Computed values

| compound | space group | functional | formation energy [eV per atom] |
|---|---|---|---|
| cubic perovskite RbPbCl3 | Pm-3m | r2SCAN | -1.70 |